Computed values

Within MACE-MPA-0 (machine-learned potential), CsTi2P2 (space group I4/mmm) (remark: without LO-TO splitting) is found to have a highest optical phonon frequency at Γ of 313 cm-1.
rock-salt NbC was studied in DFT (LDA) (remark: without LO-TO splitting), where its highest optical phonon frequency at Γ equals 550 cm-1. When it is measured, the zone-centre TO phonon is 17 THz (zone-centre optical mode, TO and LO not distinguished).
Sr2TiNbO6 (space group P4/mmm) was studied in DFT (r2SCAN) (remark: without LO-TO splitting), where its highest optical phonon frequency at Γ equals 740 cm-1.
Within DFT (PBE), B32 LiCd (remark: without LO-TO splitting) is found to have a highest optical phonon frequency at Γ of 315 cm-1.